First-principles data

| Formula | Theory | Shortest interatomic distance across the interface [Å] | Interface dipole [eV] |
|---|---|---|---|
| rocksaline MgMoN₂(0001) covered by hexagonal Ti(0001) | r2SCAN+rVV10 | 3.04 | 1.24 |
| Fm-3m TiN(100) on Fm-3m PbS(100) | r2SCAN+rVV10 | 2.74 | -0.470 |
| trigonal Pr₂O₂S(011̄1) covered by fcc Pt(100) | r2SCAN+rVV10 | 2.10 | 2.09 |
| rhombohedral BaSnF₆(112̄0) covered by orthorhombic Nb₂B₃(010) | r2SCAN+rVV10 | 1.99 | -0.121 |